Compound, Symmetry, Case, Theory, Remark, Result
pristine (1-102) face of the α polymorph of Al₂O₃, -, "ordered monolayer of the sulfonic acid C8H18O3S (R-SO3H → RSO3* + H*, R = octyl, H* on a surface anion), coverage 2.74 molecules nm⁻², 2 per surface cell", rev-vdW-DF2, -, count of tail torsion angles in the gauche state 0 per cell; mean number of surface anchoring bonds 2 per molecule; average O–Al bond length (molecule–surface) 1.90 Å
amorphous SiO2 with 1.4 free OH per nm², -, "reaction Si(CH3COO)3* + CH3COOH(g) → Si(CH3COO)4* + H* (on O) at a top Si atom (originally bonded to 4 O), 1.45 nm² cell", ωB97M-V//r2SCAN+rVV10, "not checked against measurements; a state may be metastable; another Si also takes a fifth neighbour, which the equation doesn't show; one patch of a glass that a learned potential made; the site is in a strained three-membered ring; the surface is metastable, as it has a lower form", ΔE_rxn for the ligand-uptake step -0.61 eV
release of adsorbed cyclopentadienyl and SiCl₃ from cyclo[CH(SiCl₃)CHCHCHCH]* on Si-terminated ZrSi₂(021) (axis setting c < a < b), -, -, RPBE//rev-vdW-DF2, not checked against measurements, "surface reaction energy ΔE, each adsorbate in its own cell -0.34 eV"
amorphous InGaZnO₄ (a-InGaZnO₄), -, "Zn atom (bonded to 4 O; 2.73 Å from the defect) at an O vacancy holding one H (charge -1; as H on metal; the missing O was bonded to 3 In and 1 Zn; nearest metals In at 1.7 Å, Zn at 1.7 Å, In at 2.1 Å, In at 2.5 Å and Ga at 3.6 Å)", HSE06 on r2SCAN geometries, "such values missed their lab check; a learned potential made the glass; it may ionize in a larger cell; metals trap two of the electrons, and in HSE06 such forms are almost never as stable as charge +1", zinc-67 quadrupolar coupling C_Q 18.7 MHz
β-Si₃N₄, -, "Pd incorporated on the Si sublattice (PdSi), charge -3, spin 1/2, about C1 symmetry, nucleus: Pd with 4 N at 2.01 to 2.26 Å and 1 Si at 2.41 Å, part of the defect and with the most spin", r2SCAN on HSE06 geometries, -, integrated spin magnetization in the atom's Voronoi volume 0.621 electrons
N_O with added H near the a-Al₂O₃/a-In₃GaZn₂O₈ interface, -, "a-In₃GaZn₂O₈ side of interface 1, d = 2.4 Å", HSE06 hybrid DFT, one site in one model; includes a wider rearrangement of the stack; its depth differs with its charge; the passivant doesn't stay bonded at the defect; not checked against measurements, "H binding energy at fixed charge state q = +5 (free-atom reference, positive = bound) 2.97 eV; energy required to remove the H atom to a free atom, with the Fermi level at the VBM of amorphous In₃GaZn₂O₈ 4.21 eV; H binding energy with EF at midgap of a-In₃GaZn₂O₈ (free-atom reference, positive = bound) 3.08 eV"
adsorbate-free InP(110), -, "band of the antisymmetric C-H stretch of CH3 bonded to N (the lower in wavenumber of 2 such; one mode per cell) at the reacting site after the step SiMe3(NMe2) → SiMe3* + NMe2*, slab model with a cell area of 1.5 nm²", r2SCAN+rVV10, not checked against measurements; the product may have lower forms, out-of-plane IR intensity per cell 60 km/mol
amorphous In-Zn-O with In:Zn = 1:1, -, "O atom (bonded to 2 In and 2 Zn; 3.31 Å from the defect) at an O vacancy (charge 0; the missing O was bonded to 1 In and 2 Zn; nearest metals Zn at 1.4 Å, Zn at 1.7 Å, In at 1.9 Å, Zn at 3.4 Å and Zn at 3.5 Å)", LAK on r2SCAN geometries, such values missed their lab check; a learned potential made the glass, ¹⁷O quadrupolar coupling constant C_Q -1.64 MHz
amorphous In-Ga-O with In:Ga = 3:1, -, "O atom (neighbours In at 2.17 Å (which has 5 O), In at 2.27 Å (5 O), In at 2.28 Å (6 O), In at 2.39 Å (5 O); 2.44 Å from the defect) at interstitial H (charge -1; as H on metal; nearest metals In at 1.8 Å, In at 2.1 Å, In at 2.8 Å, In at 2.9 Å and In at 3.5 Å)", r2SCAN ΔSCF, "not checked against measurements; a learned potential made the glass; usually not the lowest form at this charge; without the cell's charged background, about 0.2 eV higher per unit of positive charge", O 1s core-level shift (CLS) from the mean O binding energy in the pristine film -0.34 eV
H-passivated Ge(001)-(2×1), -, "reaction Ge2H6(g) + H* → GeH3* + GeH4(g) (exchange with a surface group; the molecule's Ge atom gives one of its own H atoms to the leaving group, and takes the surface's) at a surface Sn atom next to Ge, 2.56 nm² simulation cell", r2SCAN+rVV10, not checked against measurements; the path's product lies well above the lowest, "reaction energy from separated reactants to separated products 0.70 eV; reaction energy ΔE, separated reactants → adsorbed products (before desorption) 0.53 eV; desorption energy E_des (gaseous product) 0.17 eV"
WC, P-6m2, "free-standing (0001) slab, 0.71 nm thick,, 5-atomic-layer slab, W termination on both surfaces, ordered Cl overlayer adsorbed on the upper one at a coverage of 6.8 atoms/nm²", RPBE on rescaled r2SCAN geometries, this method missed its lab check on elements' work functions, work function Φ averaged over both faces 4.09 eV
monoclinic HfO₂, P2₁/c, "Nb–N complex (Nb_{Hf}–Nᵢ), charge -1, spin 1/2, about C1 symmetry, nucleus: Hf with 7 O at 2.05 to 2.24 Å, 4.09 Å from the atom with the most spin", HSE06 hybrid DFT, this charge is never the stable one, integrated spin magnetization in the atom's Voronoi volume 0.003 electrons; d-projected spin magnetization within the atom's PAW sphere 0.003 electrons